DFT results

HfAuGa (space group F-43m), +2% biaxial strain in the (001) plane
functional: TM
strain energy: 7.521 meV atom⁻¹
mean in-plane stress σ∥ (positive = tensile): 3.334 GPa